Simulation summary

With rev-vdW-DF2, we obtain for the S adatom on the mixed Al/Sc-terminated Al3Sc(111) surface (S at 1.1 at./nm², strongest binding site) a lowest of three vibrational eigenfrequencies with only the S atom free to move of 194 cm-1, a vibrational wavenumber of S in the frozen host (intermediate mode of three) of 199 cm-1 and a highest of the three vibrational frequencies of S (host atoms fixed) of 295 cm-1.
Calculations on the S penetration TS at NiSi(111) (Ni/Si-terminated) (axes b < a < c, 1.3 S atoms/nm², between its most stable site on the surface and that up to 2.15 Å deep) with rev-vdW-DF2 (remark: rough, as the saddle is mainly a motion of other atoms; the saddle leads to a state with a displaced host atom) yield a frequency ν of the softer of the two S vibrations perpendicular to the diffusion path, host held fixed of 332 cm-1 and an upper transverse-mode frequency of sulfur in the rigid-lattice approximation of 364 cm-1.
Calculations on atomic S on the Ir(111) surface (1.7 S atoms/nm², most stable site) with rev-vdW-DF2 yield a lowest of three vibrational eigenfrequencies with only the S atom free to move of 238 cm-1, a vibrational wavenumber of S in the frozen host (intermediate mode of three) of 243 cm-1 and a highest of the three vibrational frequencies of S (host atoms fixed) of 365 cm-1.